Computed values

Task: estimate the revPBE result for the (110) chalcopyrite silver gallium sulfide surface (thickness t = 4.0 Å) (remark: doubtful: it includes the strain energy of another functional's geometry).
Answer: surface energy 0.2 J/m²

Q: What does vdW-DF-C09 give for the (001) surface of ZrTiO4 [P2/c] (10.3 Å film) (remark: doubtful: it includes the strain energy of another functional's geometry)?
A: The surface energy is 1.4 J/m².